Calculated properties

crystal	case	method	remark	ionization energy [eV]
Sn3GeSSe7	sheet, under an in-plane biaxial strain of +1%	GGA-PBE	doubtful	6.08
GeSnI4	sheet, under an in-plane biaxial strain of +0.75%	PBE+D3(BJ)	-	5.87
MoS2	sheet	GGA-PBEsol	-	5.96
ZrTiSn2S8	sheet	LAK	-	7.04